| Formula | Symmetry | Case | Theory | Remark | Maximum host-atom displacement Δr_max [Å] |
|---|---|---|---|---|---|
| zinc-blende SiGe | F-43m | neutral Ge interstitial, 54-atom cell | PBEsol | - | 1.532 |
| FeCoB2 | Pmn21 | v_{B}⁰ defect (site 2 of 2), 32-atom supercell | PBE | - | 0.111 |
| rock-salt PbSe | - | H_{i}⁰ defect, 32-atom supercell | PBEsol | - | 0.304 |
| Ti6BSi2 | P-62m | v_{Ti}⁰ defect (14-fold site), 27-atom supercell | PBE | - | 0.103 |
| α-Sr2VO4 | - | neutral vanadium self-interstitial, 35-atom supercell | PBEsol | - | 0.370 |
| ZrTa4C5 | I4/m | O_{i}⁰ defect, 30-atom supercell | PBEsol | - | 0.540 |
| Mg2H2O3 | P-3m1 | O_{i}⁰ defect, 28-atom supercell | r2SCAN+D3(BJ) | - | 0.900 |
| MoWSe4 | P-6m2 | Se_{i}⁰ defect, 24-atom supercell | PBE+D3(BJ) | doubtful: the cells may differ in a second way, such as a distortion that only some of them made, so their differences needn't come from the stated change | 1.712 |
| rhombohedral GeSe | - | Cu_{i}⁰ defect, 32-atom supercell | PBEsol | - | 0.275 |
| khatyrkite (Al2Cu) | - | N_{i}⁰ defect, 24-atom supercell | PBE | - | 0.140 |
| Zn4HfSiO8 | I-4 | Zn_{i}⁰ defect, 28-atom supercell | PBEsol | - | 1.203 |
| hcp Li | P63/mmc | neutral Li interstitial, 48-atom cell | PBE | - | 0.453 |